DFT results

According to PBEsol, the point defect As(O) in bromellite (BeO) (q = -1) has a nearest-neighbor As–Be distance (3 Be atoms) of 1.95 Å, a force constant k of the As–Be stretch (3 nearest Be atoms) of 15.5 eV/Å², an As–Be distance (4th nearest Be atom) of 1.98 Å and a bond-stretching force constant k between As and its 4th closest Be atom of 12.9 eV/Å².